{"compound": "Mg₃Sc₂Au₂Zn", "space_group": "P-4m2", "system": "point defect Au_Sc⁰, 32-atom cell, μ_i = μ_i(pure element)", "method": "PBEsol", "E_form [eV]": 0.84}
{"compound": "BaO₆Br₂", "space_group": "C2/c", "system": "point defect Va_O⁰ (site 2 of 3), 36-atom cell, μ_i = μ_i(pure element)", "method": "mBEEF", "remark": "doubtful: it includes the strain energy of another functional's geometry", "E_form [eV]": 0.91}
{"compound": "TiSi2NbC4", "space_group": "P3m1", "system": "neutral Nb-on-Ti antisite, 32-atom cell, from the pure elements", "method": "PBEsol", "E_form [eV]": 0.81}
{"compound": "Cs₂Sb", "space_group": "Pnma", "system": "point defect Va_Sb⁰ (11-fold site), 48-atom supercell, Cs-rich conditions", "method": "LDA", "remark": "doubtful: it includes the strain energy of another functional's geometry", "E_form [eV]": 0.39}
{"compound": "HfTiSe₂Te₂", "space_group": "P-3m1", "system": "point defect Se_Te⁰, 54-atom cell, μ_i = μ_i(pure element)", "method": "PET-OMat-S (machine-learned potential)", "remark": "doubtful: it includes the strain energy of another functional's geometry", "E_form [eV]": -0.88}
{"compound": "SrIr₆SiAs₃", "space_group": "P-6m2", "system": "point defect Ir_As⁰, 33-atom cell, μ_i = μ_i(pure element)", "method": "r2SCAN", "E_form [eV]": 2.17}
{"compound": "YCu11Zn", "space_group": "P-1", "system": "neutral B interstitial, 26-atom cell, from the pure elements", "method": "r²SCAN+SOC", "remark": "doubtful: it includes the strain energy of another functional's geometry", "E_form [eV]": 1.24}
{"compound": "Ge₁₅C", "space_group": "P1", "system": "point defect Va_Ge⁰ (site 2 of 15), 32-atom supercell, Ge-rich conditions", "method": "LDA", "remark": "doubtful: it includes the strain energy of another functional's geometry", "E_form [eV]": 2.93}
{"compound": "La₂Au₃GaAl₄", "space_group": "P-4m2", "system": "point defect Va_La⁰, 30-atom cell, μ_i = μ_i(pure element)", "method": "MS-PBEl", "remark": "doubtful: it includes the strain energy of another functional's geometry", "E_form [eV]": 4.39}
{"compound": "HfBr₂I₂", "space_group": "P2/c", "system": "point defect Va_Hf⁰, 30-atom cell, μ_i = μ_i(pure element)", "method": "PBEsol", "remark": "doubtful: it includes the strain energy of another functional's geometry", "E_form [eV]": 7.50}
{"compound": "TiWPt₂Al₄", "space_group": "Pmm2", "system": "point defect Pt_Al⁰ (site 4 of 4), 32-atom cell, μ_i = μ_i(pure element)", "method": "HSE06", "remark": "doubtful: it includes the strain energy of another functional's geometry", "E_form [eV]": 0.72}
{"compound": "A15 Nb₃Au", "system": "point defect Va_Nb⁰, 32-atom supercell, Au-rich conditions", "method": "PET-OMat-S (machine-learned potential)", "E_form [eV]": 2.05}
{"compound": "CoPtNi₆", "space_group": "P-6m2", "system": "point defect Hᵢ⁰, 24-atom cell, μ_i = μ_i(pure element)", "method": "vdW-DF-cx", "remark": "doubtful: it includes the strain energy of another functional's geometry", "E_form [eV]": -0.09}
{"compound": "Y₃PtGa₃", "space_group": "P-1", "system": "point defect Va_Ga⁰ (next to 1 Ga and 1 Pt), 28-atom cell, μ_i = μ_i(pure element)", "method": "r2SCAN", "E_form [eV]": 2.56}
{"compound": "Y2Pt3AuGa4", "space_group": "P-4m2", "system": "neutral Pt vacancy (5-fold site), 30-atom cell, from the pure elements", "method": "r2SCAN", "E_form [eV]": 2.42}
{"compound": "Cd2HgZnTe4", "space_group": "Pmm2", "system": "neutral Cd-on-Zn antisite, 32-atom cell, from the pure elements", "method": "r²SCAN+SOC", "remark": "doubtful: it includes the strain energy of another functional's geometry", "E_form [eV]": -0.05}
{"compound": "HBiSe₂O₆", "space_group": "Cmc2₁", "system": "point defect Bi_Se⁰ (site 2 of 2), 60-atom cell, μ_i = μ_i(pure element)", "method": "HSE06+D3(BJ)", "remark": "doubtful: it includes the strain energy of another functional's geometry", "E_form [eV]": 1.14}
{"compound": "AuSbTe₂", "space_group": "Cmmm", "system": "point defect Te_Sb⁰, 32-atom cell, μ_i = μ_i(pure element)", "method": "PET-OMAD-S (machine-learned potential)", "E_form [eV]": -0.05}
{"compound": "ordered ZnS₀.₆Te₀.₄", "space_group": "Cm", "system": "point defect Va_Te⁰ (site 2 of 2), 30-atom cell, μ_i = μ_i(pure element)", "method": "PBEsol", "E_form [eV]": 2.18}
{"compound": "Sr₂Cu₃NiAs₄", "space_group": "P-4m2", "system": "point defect Ni_Cu⁰ (4-fold site), 30-atom cell, μ_i = μ_i(pure element)", "method": "BEEF-vdW", "remark": "doubtful: it includes the strain energy of another functional's geometry", "E_form [eV]": -0.31}
{"compound": "Y₆GaAs₂Se₃", "space_group": "C2/m", "system": "point defect As_Se⁰ (site 1 of 2), 36-atom cell, μ_i = μ_i(pure element)", "method": "LDA", "remark": "doubtful: it includes the strain energy of another functional's geometry", "E_form [eV]": 0.71}
{"compound": "TaW3S2Se6", "space_group": "Pmm2", "system": "neutral Se vacancy (site 1 of 3), 24-atom cell, from the pure elements", "method": "HSE06", "remark": "doubtful: it includes the strain energy of another functional's geometry", "E_form [eV]": 3.31}
{"compound": "BaPd6Ge4", "space_group": "P-6m2", "system": "neutral Ge vacancy (10-fold site), 33-atom cell, from the pure elements", "method": "PET-OMat-S (machine-learned potential)", "E_form [eV]": 1.08}
{"compound": "Ti₇WCu₈", "space_group": "Amm2", "system": "point defect Va_Ti⁰ (site 5 of 5), 32-atom cell, μ_i = μ_i(pure element)", "method": "LDA", "remark": "doubtful: it includes the strain energy of another functional's geometry", "E_form [eV]": 3.40}